r²SCAN ΔSCF on r²SCAN+rVV10 geometries gives an N atom (in C16H41N4Nb; bonded to 2 C and Nb) of reacted Nb(NtBu)(NEt2)3 (turned into C16H41N4Nb (with H2 from the slab, on O)) on α-cristobalite SiO₂(101) surface with 4.9 single silanol groups per nm² (surface concentration Γ = 0.61 nm⁻²) (remark: its lab check passed, but had no case like this; other products may be lower) a core-level N 1s binding energy (from the vacuum level of the adsorbate-free surface, calibrated to one measured line) of 403.81 eV.

r²SCAN ΔSCF on r²SCAN+rVV10 geometries gives a surface N atom (bonded to H and Si, and to Si of the adsorbate; donating an H bond to N; level with the adsorbate-free surface's top heavy atom) beside the adsorbed product of the step N-SiHCl2* + NH3 → N-SiHCl(NH2)* + HCl (earlier: SiHCl3 binds at N-H and loses Cl as HCl) on β-Si3N4(0001) with 6.0 NH2 and 6.0 NH per nm² (coverage 0.67 per nm²) (remark: its lab check passed, but had no case like this; the product may have lower forms) a core-level N 1s binding energy (from the vacuum level of the adsorbate-free surface, calibrated to one measured line) of 401.54 eV, a core-level N 1s binding-energy shift (relative to the substrate's own line) of 1.12 eV, an initial-state part of the N 1s shift (relative to the substrate's own line) of 0.65 eV and a final-state (screening) part of the N 1s shift (relative to the substrate's own line) of 0.47 eV.

r²SCAN ΔSCF on r²SCAN+rVV10 geometries gives an N atom (in C6H18HfN3; bonded to 2 C and Hf, and to Hf of the surface) of the adsorbed product of the step O-H* + Hf(NMe2)4 → O-Hf(NMe2)3* + HNMe2 on hydroxyl-covered monoclinic HfO₂(001) with a bridging OH density of 7.6 × 10¹⁴ cm⁻² (surface concentration Γ = 0.95 nm⁻²) (remark: its lab check passed, but had no case like this; the product may have lower forms) a core-level N 1s binding energy (from the vacuum level of the adsorbate-free surface, calibrated to one measured line) of 402.95 eV.